Cl added to a Ga dangling bond backed by two As and one O, near the interface between Al₂O₃ and the cation-terminated (001) face of In₀.₅Ga₀.₅As, site in In₀.₅Ga₀.₅As, distance to interface 2 = 0.3 Å, lower (001) face terminated by cations, next to Al₂O₃ by TASK (remark: one site in one model; shallow levels aren't counted; a lower structure may be missing; the passivant also bonds to other atoms) => defect charge q stable over the whole In₀.₅Ga₀.₅As bandgap 0.00 e